Task: estimate the DD-PBE0 on HSE06 geometries result for the Zn–Zn complex (Zn_Ga–Zn_Ga) in InGaZnO4 (P2/m, No. 10) (Ga and Zn ordered in rows, charge -1, spin 1/2, about Cs symmetry, nucleus: Ga with 5 O at 1.88 to 2.03 Å, 4.0 Å from the atom with the most spin, mean of 2 alike).
Answer: ⁶⁹Ga quadrupole coupling constant -3.68 MHz and site spin magnetisation (Voronoi-cell integration) 0.000 electrons

Q: What does r²SCAN + Landauer transport give for Mn substituting for Al at the Σ3 (111)[1-10] symmetric tilt grain boundary in CsCl-type NiAl (1.76 solute atoms per nm²) (remark: this method missed its lab check on pure metals' clean boundaries; what a magnetic solute adds depends strongly on the functional; may not be converged)?
A: The segregation-induced change in GB specific resistance is 0.119 fΩ m², the specific resistance (resistance × area) is 0.819 fΩ m², the ⟨R⟩, average electron reflection probability is 46.9 % and the Landauer conductance per unit area is 0.5733 ×10¹⁵ S/m².

Task: estimate the r²SCAN-D4//ωB97X-D3(BJ) result for gaseous Mo(C2H4)(CO)⁻ (doublet, anion of: carbonyl(ethylene)molybdenum) (remark: a ground state's spin is unsure).
Answer: electronic energy of the sextet relative to the doublet 0.13 eV and electronic energy of the S = 3/2 state relative to the S = 1/2 state 0.01 eV

Q: What does HISS give for As on C's site in C (Fd-3m) (net spin 0 μB at charge +1 and 1 μB at charge 0)?
A: The offset ΔQ of the potential energy curve minima for charge states +1 and 0 is 0.89 amu^½ Å and the ΔR_max between charge states +1 and 0 is 0.09 angstrom.